Calculated properties

Task: estimate the result of a mean-field microkinetic model on r2SCAN+rVV10//rev-vdW-DF2 (worse than guessing on published processes) for thermal ALD of WSi2 on Si-terminated tetragonal WSi2(112) from W((CH3)3CN)2(N(CH3)2)2, then SiCl4, then H2 (doses: 10 Pa for 2 s then 100 Pa for 10 s then 100 Pa for 10 s, with 5 s purges) (remark: this model missed its lab check; growth from the precursor alone may be false; the model has no sink for the precursor's carbon, so any that stays limits growth; some by-products' volatility is assumed; saturation is unsure, as dense layers rebuild the surface; no growth of WSi2, with solid Si3N4 favoured; that may be false, as this functional puts deposition too far uphill; not yet steady).
Answer: net GPC (W, 300 °C) 0.016 atoms/nm²

Task: estimate the result of a mean-field microkinetic model on r2SCAN+rVV10//rev-vdW-DF2 (worse than guessing on published processes) for the WO$_{2}$Cl$_{2}$/Zn(C$_{2}$H$_{5}$)$_{2}$ thermal ALD process for W on W(110) (doses: 10 Pa for 2 s then 100 Pa for 10 s, with 5 s purges) (remark: this model missed its lab check; saturation is unsure, as dense layers rebuild the surface; no growth of W, with solid WC favoured; that may be false, as this functional puts deposition too far uphill).
Answer: net GPC (W, 200 °C) 0.00 atoms/nm²